{"formula": "H2SO4-mediated Si–O bond hydrolysis in Si(OH)2F–OSiH3 (SiO2 cluster model) in water", "case": "3 further explicit waters, etchant at 1 mol/L, its parts already together, associative path", "xc": "ωB97M-V/SMD//B3LYP-D4", "remark": "this method missed its lab check", "gas-phase electronic term ΔE‡_gas of the Gibbs energy of activation at 25 °C [kJ/mol]": -42.2, "implicit-solvent correction to the activation free energy at 25 °C [kJ/mol]": 34.2, "ΔZPVE term in ΔG‡ (25 °C) [kJ/mol]": 12.1, "ΔH_therm contribution to ΔG‡(25 °C) [kJ/mol]": -4.4, "−TΔS contribution to ΔG‡ at 25 °C [kJ/mol]": 63.9}